At the HISS level, H_i near the m-ZrO2(001)/a-SiO2 interface (6.3 Å from interface 1 in a-SiO2, bonded to 1 O for q = +1 and to 1 Si for q = -1) (remark: one site in one model; shallow levels aren't counted; its depth differs with its charge) shows a favored charge state at E_F = E_V of monoclinic ZrO2 of 1 e and a lowest-energy charge state with E_F at the CBM of monoclinic ZrO2 of -1 e.